First-principles data

Calculations on ThCr2Si2-type SrCo2Si2 (I4/mmm) with r2SCAN meta-GGA yield a volume of 17 Å³ per atom.

Calculations on BeZnGe2As4 (I-4) with DFT (PBEsol) yield a volume of 21 Å³ per atom.

Calculations on Hf2VMo2 (R-3m) with PET-OMAD-S (machine-learned potential) yield a volume of 17 Å³ per atom.

Calculations on AuZnAl4 (I41/amd) with SevenNet-0 (machine-learned potential) yield a volume of 18 Å³ per atom.